DFT results

Mo6CaS8 (R-3)
functional: r²SCAN
highest phonon frequency ω_max: 437 cm-1
average phonon wavenumber: 232 cm-1
T_D derived from the average phonon frequency: 444 K
largest phonon band gap: 64 cm-1
zero-point energy: 43.1 meV per atom
mass-specific isochoric heat capacity at 298 K: 0.381 J g⁻¹ K⁻¹

MgCd4Se5 (R3m)
functional: r2SCAN+rVV10
highest phonon frequency ω_max: 318 cm-1
highest LO phonon frequency at Γ: 318 cm-1
average phonon wavenumber: 137 cm-1
T_D derived from the average phonon frequency: 263 K
largest phonon band gap: 53 cm-1
zero-point energy: 25.5 meV per atom

Ru3Ba2O10 (C2/m)
functional: r²SCAN
remark: may be too low, without LO-TO splitting
highest phonon frequency ω_max: 828 cm-1

Nd3Si2O8Cl (Pnma)
functional: r²SCAN
highest phonon frequency ω_max: 1041 cm-1
highest LO phonon frequency at Γ: 1031 cm-1
average phonon wavenumber: 395 cm-1
T_D derived from the average phonon frequency: 757 K
largest phonon band gap: 192 cm-1
zero-point energy: 73.4 meV per atom

FeLiAs (P4/nmm)
functional: r²SCAN
remark: may be too low, without LO-TO splitting
highest phonon frequency ω_max: 351 cm-1

Al8Cr4Dy (I4/mmm)
functional: r²SCAN
highest phonon frequency ω_max: 413 cm-1
average phonon wavenumber: 236 cm-1
T_D derived from the average phonon frequency: 452 K
largest phonon band gap: 0 cm-1
zero-point energy: 43.8 meV per atom
mass-specific isochoric heat capacity at 298 K: 0.492 J g⁻¹ K⁻¹

TaLuO4 (P2_1/c)
functional: r²SCAN
highest phonon frequency ω_max: 871 cm-1

MoAg3O3F3 (R3)
functional: r²SCAN
highest phonon frequency ω_max: 863 cm-1
highest LO phonon frequency at Γ: 862 cm-1

Ga3Rb (I-4m2)
functional: r²SCAN
highest phonon frequency ω_max: 271 cm-1
highest LO phonon frequency at Γ: 270 cm-1
average phonon wavenumber: 123 cm-1
T_D derived from the average phonon frequency: 236 K
largest phonon band gap: 23 cm-1
zero-point energy: 22.8 meV per atom

AlFe2B2 MAB phase
functional: r²SCAN
highest phonon frequency ω_max: 917 cm-1
average phonon wavenumber: 415 cm-1
T_D derived from the average phonon frequency: 796 K
largest phonon band gap: 60 cm-1
zero-point energy: 77.2 meV per atom
mass-specific isochoric heat capacity at 298 K: 0.558 J g⁻¹ K⁻¹

VP2O7 (Fdd2)
functional: r2SCAN+U
highest phonon frequency ω_max: 1362 cm-1
highest LO phonon frequency at Γ: 1360 cm-1
average phonon wavenumber: 533 cm-1
T_D derived from the average phonon frequency: 1023 K
largest phonon band gap: 101 cm-1
zero-point energy: 99.1 meV per atom

Mo2Te3Se (P-6m2)
functional: r2SCAN+rVV10
highest phonon frequency ω_max: 334 cm-1
average phonon wavenumber: 169 cm-1
T_D derived from the average phonon frequency: 323 K
largest phonon band gap: 0 cm-1
zero-point energy: 31.4 meV per atom
mass-specific isochoric heat capacity at 298 K: 0.215 J g⁻¹ K⁻¹

PrPtAl (Pnma)
functional: r²SCAN
highest phonon frequency ω_max: 273 cm-1
average phonon wavenumber: 143 cm-1
T_D derived from the average phonon frequency: 275 K
largest phonon band gap: 88 cm-1
zero-point energy: 26.7 meV per atom
mass-specific isochoric heat capacity at 298 K: 0.196 J g⁻¹ K⁻¹

InPd2F8 (C2/m)
functional: r2SCAN+rVV10
remark: has imaginary modes; may be too low, without LO-TO splitting
highest phonon frequency ω_max: 627 cm-1

SnNiF6 (R-3)
functional: r2SCAN+U
highest phonon frequency ω_max: 645 cm-1
highest LO phonon frequency at Γ: 643 cm-1
average phonon wavenumber: 294 cm-1
T_D derived from the average phonon frequency: 563 K
largest phonon band gap: 97 cm-1
zero-point energy: 54.6 meV per atom

AuCr3O8 (C2/m)
functional: r2SCAN+U
highest phonon frequency ω_max: 995 cm-1
average phonon wavenumber: 403 cm-1
T_D derived from the average phonon frequency: 774 K
largest phonon band gap: 341 cm-1
zero-point energy: 75.0 meV per atom
mass-specific isochoric heat capacity at 298 K: 0.449 J g⁻¹ K⁻¹

CaN2 (I4/mmm)
functional: r²SCAN
remark: may be too low, without LO-TO splitting
highest phonon frequency ω_max: 1520 cm-1

scheelite-type YbLiF4
functional: r²SCAN
highest phonon frequency ω_max: 574 cm-1
highest LO phonon frequency at Γ: 574 cm-1
average phonon wavenumber: 288 cm-1
T_D derived from the average phonon frequency: 553 K
largest phonon band gap: 0 cm-1
zero-point energy: 53.6 meV per atom

α-Na3SbS4
functional: r²SCAN
highest phonon frequency ω_max: 402 cm-1
highest LO phonon frequency at Γ: 402 cm-1
average phonon wavenumber: 169 cm-1
T_D derived from the average phonon frequency: 324 K
largest phonon band gap: 124 cm-1
zero-point energy: 31.4 meV per atom

Y2Te4O11 (C2/c)
functional: r²SCAN
highest phonon frequency ω_max: 817 cm-1
highest LO phonon frequency at Γ: 817 cm-1
average phonon wavenumber: 332 cm-1
T_D derived from the average phonon frequency: 636 K
largest phonon band gap: 79 cm-1
zero-point energy: 61.7 meV per atom

GaSe2 (P1)
functional: r2SCAN+rVV10
highest phonon frequency ω_max: 304 cm-1
highest LO phonon frequency at Γ: 304 cm-1
average phonon wavenumber: 154 cm-1
T_D derived from the average phonon frequency: 295 K
largest phonon band gap: 30 cm-1
zero-point energy: 28.6 meV per atom

AgPdS2O8 (C2/m)
functional: r²SCAN
remark: may be too low, without LO-TO splitting
highest phonon frequency ω_max: 1260 cm-1

WNd2O6 (P2_12_12_1)
functional: r²SCAN
highest phonon frequency ω_max: 834 cm-1
highest LO phonon frequency at Γ: 834 cm-1
average phonon wavenumber: 341 cm-1
T_D derived from the average phonon frequency: 653 K
largest phonon band gap: 66 cm-1
zero-point energy: 63.3 meV per atom

Nd2Pt2O7 (Fd-3m)
functional: r²SCAN
highest phonon frequency ω_max: 647 cm-1
average phonon wavenumber: 355 cm-1
T_D derived from the average phonon frequency: 681 K
largest phonon band gap: 51 cm-1
zero-point energy: 66.0 meV per atom
mass-specific isochoric heat capacity at 298 K: 0.265 J g⁻¹ K⁻¹